With r²SCAN with semicore states, we obtain for an O atom (bonded to 2 In and 1 Ga at 1.86 to 2.09 Å) in amorphous In-Ga-Zn-O (In:Ga:Zn = 3:2:1) (defect-free quenched configuration #6) (remark: such values missed their lab check; a learned potential made the glass) a ¹⁷O C_Q of 4.88 MHz.
Calculations on an O atom (bonded to 3 Ga; 3.54 Å from the defect) at interstitial H (charge +1; as a hydroxyl; nearest metals Zn at 2.5 Å, Ga at 2.5 Å, Zn at 2.6 Å, Zn at 2.9 Å and Zn at 3.1 Å) in amorphous gallium zinc oxide with an atomic Ga:Zn ratio of 1:2 with r2SCAN meta-GGA (remark: such values missed their lab check; a learned potential made the glass) yield a ¹⁷O C_Q of 5.67 MHz and an EFG tensor asymmetry of 0.42.
Calculations on an O atom (bonded to 2 In and 2 Zn; 3.17 Å from the defect) at an O vacancy holding one H (charge +1; as H on metal; the missing O was bonded to 1 In and 3 Zn; nearest metals Zn at 1.8 Å, Zn at 2.0 Å, In at 2.4 Å, Zn at 2.5 Å and Zn at 3.0 Å) in amorphous indium zinc oxide with an atomic In:Zn ratio of 1:3 with HSE06 on r²SCAN geometries (remark: such values missed their lab check; a learned potential made the glass) yield a ¹⁷O C_Q of -3.29 MHz.
Calculations on an O atom (bonded to 3 In and 1 Zn; 2.46 Å from the defect) at interstitial H (charge +1; as a hydroxyl; nearest metals Zn at 2.5 Å, In at 2.6 Å, Zn at 2.6 Å, Zn at 2.6 Å and In at 3.0 Å) in amorphous indium zinc oxide with an atomic In:Zn ratio of 1:2 with LAK on r²SCAN geometries (remark: such values missed their lab check; a learned potential made the glass; includes a lasting rearrangement of the glass) yield a ¹⁷O C_Q of -2.85 MHz.
Calculations on an O atom (bonded to 1 In and 2 Ga at 1.81 to 2.11 Å) in amorphous In-Ga-Zn-O (In:Ga:Zn = 3:1:1) (defect-free quenched configuration #6) with r²SCAN with semicore states (remark: such values missed their lab check; a learned potential made the glass) yield a ¹⁷O C_Q of 5.47 MHz.
Calculations on an O atom (bonded to 3 In and 1 Zn; to 3 In without the defect; 2.49 Å from the defect) at an O vacancy with one H 2.7 Å away (charge -1; as H on metal; the missing O was bonded to 3 In; the metals nearest to the vacant site are Ga at 1.6 Å, In at 2.1 Å, In at 2.1 Å, In at 2.2 Å and In at 3.9 Å) in amorphous In-Ga-Zn-O (In:Ga:Zn = 10:1:1) with HSE06 on r²SCAN geometries (remark: such values missed their lab check; a learned potential made the glass; it may ionize in a larger cell; metals trap two of the electrons, and in HSE06 such forms are almost never as stable as charge +1; the sign means little, as η is near 1) yield a ¹⁷O C_Q of 2.24 MHz.
Calculations on an O atom (bonded to 4 In; 3.03 Å from the defect) at interstitial H (charge -1; as a hydroxyl; nearest metals Zn at 2.5 Å, In at 2.5 Å, Zn at 2.5 Å, In at 2.9 Å and Zn at 3.1 Å) in amorphous indium zinc oxide with an atomic In:Zn ratio of 2:1 with HSE06 on r²SCAN geometries (remark: such values missed their lab check; a learned potential made the glass; it may ionize in a larger cell; metals trap two of the electrons, and in HSE06 such forms are almost never as stable as charge +1) yield a ¹⁷O C_Q of 1.46 MHz.
Calculations on an O atom (neighbours Zn at 1.92 Å (which has 3 O), In at 1.99 Å (5 O), In at 2.15 Å (6 O); 2.84 Å from the defect) at interstitial H (charge -1; as H on metal; nearest metals Zn at 1.7 Å, Zn at 1.7 Å, Ga at 2.6 Å, Ga at 3.1 Å and In at 3.3 Å) in amorphous In-Ga-Zn-O (In:Ga:Zn = 1:4:1) with LAK on r²SCAN geometries (remark: such values missed their lab check; a learned potential made the glass; usually not the lowest form at this charge) yield a ¹⁷O C_Q of 4.27 MHz and an EFG tensor asymmetry of 0.81.
With LAK on r²SCAN geometries, we obtain for an O atom (bonded to 2 In and 2 Ga at 1.88 to 2.31 Å) in amorphous indium gallium oxide with an atomic In:Ga ratio of 1:5 (defect-free quenched configuration #7) (remark: such values missed their lab check; a learned potential made the glass) a ¹⁷O C_Q of -2.05 MHz.
Calculations on an O atom (bonded to 4 Zn at 1.93 to 2.01 Å) in amorphous In-Ga-Zn oxide (In:Ga:Zn = 1:1:4) (defect-free, quenched sample 5) with r²SCAN with semicore states (remark: such values missed their lab check; a learned potential made the glass) yield a ¹⁷O C_Q of 2.82 MHz.
Calculations on an O atom (neighbours Ga at 1.86 Å (which has 4 O), In at 2.13 Å (4 O), In at 2.19 Å (5 O); 1.49 Å from the defect) at an O vacancy (charge +2; the missing O was bonded to 2 In and 1 Ga; nearest metals Ga at 1.8 Å, In at 2.4 Å, In at 2.6 Å, Zn at 3.2 Å and In at 3.5 Å) in amorphous In-Ga-Zn-O (In:Ga:Zn = 5:1:6) with HSE06 on r²SCAN geometries (remark: such values missed their lab check; a learned potential made the glass) yield a ¹⁷O C_Q of 6.14 MHz and an EFG tensor asymmetry of 0.28.
Calculations on an O atom (bonded to 3 Ga; 2.79 Å from the defect) at interstitial H (charge -1; as a hydroxyl; nearest metals Ga at 2.4 Å, Ga at 2.6 Å, Ga at 2.8 Å, Ga at 2.8 Å and Ga at 2.9 Å) in amorphous Ga$_2$O$_3$ (a-Ga$_2$O$_3$) with LAK on r²SCAN geometries (remark: such values missed their lab check; a learned potential made the glass; metals trap two of the electrons) yield a ¹⁷O C_Q of 5.87 MHz.